crystal  symmetry  method  bulk modulus [GPa]
Mg3Sc4Ru  P4/mmm  PET-OMat-S (machine-learned potential)  57
SrMg2Rh2  I4/mmm  PBEsol  70
Tl3In2I5  C2/m  PBEsol  18
Mo2SSe2Te  Cm  PET-OMat-S+D3(BJ) (machine-learned potential)  53